1. SrScAgTe3 (space group Cmcm): GGA-PBEsol calculated E_g^dir 0.462 eV